{"compound": "amorphous Si3N4 with surface densities of 4.3 NH2 and 4.3 NH per nm²", "system": "reaction N-H* + SnCl4 → N-SnCl3* + HCl, 1.16 nm² cell, gas at 10 Pa", "method": "transition-state theory on r2SCAN+rVV10", "remark": "this method missed its lab check on sticking probabilities; its edge-sharing tetrahedra may be unusually reactive; one patch of a glass that a learned potential made; the saddle may be that of another motion; the slab has a lower form", "common logarithm of the net per-site reaction rate in s⁻¹ at 150 °C, competition from other reactions ignored": 3.5, "common logarithm of the net per-site reaction rate in s⁻¹ at 250 °C, competition from other reactions ignored": 4.1, "common logarithm of the net per-site reaction rate in s⁻¹ at 350 °C, competition from other reactions ignored": 4.1, "common logarithm of the net per-site reaction rate in s⁻¹ at 450 °C, competition from other reactions ignored": 4.0}
{"compound": "OH-terminated amorphous HfO2 (6.7 OH nm⁻²)", "system": "reaction [C4H9S]* + Hf(OtBu)4 → OtBu* + [C4H9S]Hf(OtBu)3 (Hf(OtBu)4 = tetrakis(tert-butoxo)hafnium) at a full inhibitor layer of butanethiol (bound by BuSH + OH* → C4H9S* + H2O; 3.3 per nm²), less one molecule per cell,, 1.19 nm² cell, gas at 10 Pa", "method": "transition-state theory on HSE06-D3(BJ)//r2SCAN+rVV10", "remark": "not checked against measurements; crowded by its periodic images; in the adsorbed product the ligand only bridges to the surface; no saddle was found; one patch of a glass that a learned potential made; the products lie above the transition state; with estimated vibrations", "common logarithm of the net per-site reaction rate in s⁻¹ at 150 °C, competition from other reactions ignored": -14.8, "common logarithm of the net per-site reaction rate in s⁻¹ at 250 °C, competition from other reactions ignored": -11.7, "common logarithm of the net per-site reaction rate in s⁻¹ at 350 °C, competition from other reactions ignored": -9.5}
{"compound": "dehydrated amorphous SiO2 with 1.4 free OH groups per nm² and strained, exposed Si atoms", "system": "reaction PH3 → PH2* + H* (opening one of the surface's Si-O bonds), 1.45 nm² cell, gas at 10 Pa", "method": "transition-state theory on ωB97M-V//r2SCAN+rVV10", "remark": "r2SCAN+rVV10 missed its lab check on sticking probabilities; one patch of a glass that a learned potential made; the product can fall back, so it assumes a further step that takes 1 s; the slab has a lower form; with estimated vibrations", "common logarithm of the net per-site reaction rate in s⁻¹ at 150 °C, competition from other reactions ignored": -6.8, "common logarithm of the net per-site reaction rate in s⁻¹ at 250 °C, competition from other reactions ignored": -5.7, "common logarithm of the net per-site reaction rate in s⁻¹ at 350 °C, competition from other reactions ignored": -6.1, "common logarithm of the net per-site reaction rate in s⁻¹ at 450 °C, competition from other reactions ignored": -6.8}
{"compound": "amorphous Al2O3 with 7.2 OH per nm²", "system": "reaction O-H* + MoO2Cl2 → O-MoO2Cl* + HCl at a full inhibitor layer of pyridine (bound by pyridine → pyridine*; 0.9 per nm²), 1.11 nm² cell, gas at 10 Pa", "method": "transition-state theory on optB88-vdW//r2SCAN+rVV10", "remark": "not checked against measurements; one patch of a glass that a learned potential made; the slab has a lower form; with estimated vibrations", "common logarithm of the net per-site reaction rate in s⁻¹ at 250 °C, competition from other reactions ignored": 4.2, "common logarithm of the net per-site reaction rate in s⁻¹ at 400 °C, competition from other reactions ignored": 4.2, "common logarithm of the net per-site reaction rate in s⁻¹ at 550 °C, competition from other reactions ignored": 4.0}
{"compound": "bare Ru(0001)", "system": "reaction Hf(NMe2)4 → Hf(NMe2)3* + NMe2* (Hf(NMe2)4 = tetrakis(dimethylamido)hafnium) at a full inhibitor layer of 1,3-dimethylimidazol-2-ylidene (bound by IMe → C5H7N2* + ½ H2; 3.8 per nm²), 1.57 nm² cell, gas at 10 Pa", "method": "transition-state theory on optB88-vdW//r2SCAN+rVV10", "remark": "not checked against measurements; from a constrained structure, not a true saddle; the final products' energy is unknown; with estimated vibrations", "common logarithm of the net per-site reaction rate in s⁻¹ at 150 °C, competition from other reactions ignored": -83.8, "common logarithm of the net per-site reaction rate in s⁻¹ at 250 °C, competition from other reactions ignored": -69.1, "common logarithm of the net per-site reaction rate in s⁻¹ at 350 °C, competition from other reactions ignored": -59.1}
{"compound": "OH-terminated amorphous Ta2O5 (4.7 OH nm⁻²)", "system": "reaction MoCl5 → MoCl4* + Cl* at a full inhibitor layer of acetic acid (bound by AcOH + OH* → C2H3O2* + H2O; 3.9 per nm²), 1.27 nm² cell, gas at 10 Pa", "method": "transition-state theory on rev-vdW-DF2//r2SCAN+rVV10", "remark": "not checked against measurements; a lower path may exist; from a constrained structure, not a true saddle; one patch of a glass that a learned potential made; the product can fall back, so it assumes a further step that takes 1 s; the reference layer relaxed to a lower form; the slab has a lower form; the top may be a constrained point on the way into the layer; with estimated vibrations", "common logarithm of the net per-site reaction rate in s⁻¹ at 250 °C, competition from other reactions ignored": -8.9, "common logarithm of the net per-site reaction rate in s⁻¹ at 400 °C, competition from other reactions ignored": -9.8, "common logarithm of the net per-site reaction rate in s⁻¹ at 550 °C, competition from other reactions ignored": -10.4}
{"compound": "clean Mo(110) surface", "system": "reaction InMe3 → InMe2* + Me* (InMe3 = trimethylindium) at a full inhibitor layer of (dimethylamino)trimethylsilane (bound by SiMe3(NMe2) → SiC5H14N* + ½ H2; 2.0 per nm²), 1.54 nm² cell, gas at 10 Pa", "method": "transition-state theory on optB88-vdW//r2SCAN+rVV10", "remark": "not checked against measurements; from a constrained structure, not a true saddle; other bonds change too; the inhibitors move aside, over an unknown barrier; the top may be a constrained point on the way into the layer; with estimated vibrations", "common logarithm of the net per-site reaction rate in s⁻¹ at 150 °C, competition from other reactions ignored": -5.3, "common logarithm of the net per-site reaction rate in s⁻¹ at 250 °C, competition from other reactions ignored": -4.6, "common logarithm of the net per-site reaction rate in s⁻¹ at 350 °C, competition from other reactions ignored": -4.0}
{"compound": "clean W(110) surface", "system": "reaction Mo(NMe2)4 → C8H23MoN4* + H* (by C-H scission; Mo(NMe2)4 = tetrakis(dimethylamido)molybdenum) at a full inhibitor layer of acetic acid (bound by AcOH → C2H3O2* + ½ H2; 7.4 per nm²), 1.48 nm² cell, gas at 10 Pa", "method": "transition-state theory on optB88-vdW//r2SCAN+rVV10", "remark": "not checked against measurements; from a constrained structure, not a true saddle; the final products' energy is unknown; the inhibitors move aside, over an unknown barrier; with estimated vibrations", "common logarithm of the net per-site reaction rate in s⁻¹ at 150 °C, competition from other reactions ignored": -56.7, "common logarithm of the net per-site reaction rate in s⁻¹ at 250 °C, competition from other reactions ignored": -47.1, "common logarithm of the net per-site reaction rate in s⁻¹ at 350 °C, competition from other reactions ignored": -40.5}
{"compound": "bare TiN(100)", "system": "reaction Mo(PhEt)2 → C16H19Mo* + H* (by C-H scission, on the surface's metal atoms; Mo(PhEt)2 = bis(ethylbenzene)molybdenum), 1.16 nm² cell, gas at 10 Pa", "method": "transition-state theory on optB88-vdW//r2SCAN+rVV10", "remark": "r2SCAN+rVV10 missed its lab check on sticking probabilities; a structure isn't fully relaxed; assumes that the H is carried off; crowded by its periodic images", "common logarithm of the net per-site reaction rate in s⁻¹ at 150 °C, competition from other reactions ignored": -0.4, "common logarithm of the net per-site reaction rate in s⁻¹ at 250 °C, competition from other reactions ignored": 0.1, "common logarithm of the net per-site reaction rate in s⁻¹ at 350 °C, competition from other reactions ignored": -0.2, "common logarithm of the net per-site reaction rate in s⁻¹ at 450 °C, competition from other reactions ignored": -0.4}